First-principles data

Crystal & System & Method & Remark & Shortest Si-Si bond distance [Å] & Largest bond length d(Si–Si) [Å] & d(Si–Cl_ads) [Å] \\
\hline
bare Si(100) slab with p(2×2) dimer buckling & surface Si atom (bonded to 3 Si, and to Cl of the adsorbate; 0.3 Å below the adsorbate-free surface's top heavy atom) beside reacted SiH3Cl (split into SiH3 (on Si) and Cl (on Si)), coverage 0.85 per nm² & r²SCAN+rVV10 & other products may be lower & 2.36 & 2.41 & 2.08 \\